{"formula": "amorphous Y2Si2O7", "case": "one triplet O2 molecule, at one cell's bottleneck, centred 1.76 Å from the nearest atom of the undisturbed glass, closest contact O to O 2.29 Å, at the transition state", "xc": "r²SCAN+rVV10", "remark": "a learned potential made the glass; the search can miss sites where the gas takes an electron or reacts; what the saddle joins is unconfirmed; the top is approximate, as no saddle converged", "harmonic wavenumber of the guest with the glass held still (highest mode) [cm-1]": 1550, "harmonic wavenumber of the guest with the glass held still (2nd highest mode) [cm-1]": 330, "harmonic wavenumber of the guest with the glass held still (3rd highest mode) [cm-1]": 310, "harmonic wavenumber of the guest with the glass held still (4th highest mode) [cm-1]": 280, "harmonic wavenumber of the guest with the glass held still (5th highest mode) [cm-1]": 160}
{"formula": "a-CaMgSi2O6", "case": "one H2 molecule, at rest in the lowest-energy site of one cell, centered 2.62 Å from the nearest atom of the pristine glass, shortest contact H–O 2.38 Å", "xc": "r²SCAN+rVV10", "remark": "a learned potential made the glass", "harmonic wavenumber of the guest with the glass held still (highest mode) [cm-1]": 4310, "harmonic wavenumber of the guest with the glass held still (2nd highest mode) [cm-1]": 520, "harmonic wavenumber of the guest with the glass held still (3rd highest mode) [cm-1]": 400, "harmonic wavenumber of the guest with the glass held still (4th highest mode) [cm-1]": 370, "harmonic wavenumber of the guest with the glass held still (5th highest mode) [cm-1]": 280, "harmonic wavenumber of the guest with the glass held still (6th highest mode) [cm-1]": 260}
{"formula": "amorphous As2Se3", "case": "one H2O molecule, at one cell's bottleneck, centred 2.18 Å from the nearest atom of the undisturbed glass, closest contact H to Se 2.28 Å, at the transition state", "xc": "r²SCAN+rVV10", "remark": "a learned potential made the glass", "harmonic wavenumber of the guest with the glass held still (highest mode) [cm-1]": 3720, "harmonic wavenumber of the guest with the glass held still (2nd highest mode) [cm-1]": 3510, "harmonic wavenumber of the guest with the glass held still (3rd highest mode) [cm-1]": 1570, "harmonic wavenumber of the guest with the glass held still (4th highest mode) [cm-1]": 540, "harmonic wavenumber of the guest with the glass held still (5th highest mode) [cm-1]": 330, "harmonic wavenumber of the guest with the glass held still (6th highest mode) [cm-1]": 260}
{"formula": "a-GeSe2", "case": "one N2 molecule, guest at the saddle point, in the migration bottleneck of one glass model, centred 2.51 Å from the nearest atom before gas insertion, tightest contact N to Se 2.97 Å", "xc": "r²SCAN+rVV10", "remark": "a learned potential made the glass", "harmonic wavenumber of the guest with the glass held still (highest mode) [cm-1]": 2460, "harmonic wavenumber of the guest with the glass held still (2nd highest mode) [cm-1]": 200, "harmonic wavenumber of the guest with the glass held still (3rd highest mode) [cm-1]": 150, "harmonic wavenumber of the guest with the glass held still (4th highest mode) [cm-1]": 120, "harmonic wavenumber of the guest with the glass held still (5th highest mode) [cm-1]": 110}